Simulation summary

compound  symmetry  functional  electron mean free path λ at 300 K (r2SCAN) [nm]
AuTl2  I4/mcm  phonons alone in r²SCAN, at 300 K  4.1
CaBeSi  P-6m2  phonons alone in r²SCAN, at 300 K  7.4
Sc3BBi  Pm-3m  phonons alone in r²SCAN, at 300 K  5.5
YbNiH3  Pm-3m  phonons alone in r²SCAN, at 300 K  28.3
Hf2SnN MAX phase  P6_3/mmc  phonons alone in r²SCAN, at 300 K  6.9
LiNi2P2  I4/mmm  phonons alone in r²SCAN, at 300 K  6.6
LiMg2Tl  Fm-3m  phonons alone in r²SCAN, at 300 K  9.8
ZrNiSiH  P3m1  phonons alone in r²SCAN, at 300 K  3.2
CaPd2Au  P4/mmm  phonons alone in r²SCAN, at 300 K  26.8
MgZnGe  F-43m  phonons alone in r²SCAN, at 300 K  16.2
BaPt2Zn2  I4/mmm  phonons alone in r²SCAN, at 300 K  12.0
WCoP2  P63/mmc  phonons alone in r²SCAN, at 300 K  5.0
Nb3Re  Fm-3m  phonons alone in r²SCAN, at 300 K  11.1
LiNiSb2  P-3m1  phonons alone in r²SCAN, at 300 K  12.9
PdBe4Cd  F-43m  phonons alone in r²SCAN, at 300 K  20.8
LiPtCu6  P4/mmm  phonons alone in r²SCAN, at 300 K  30.3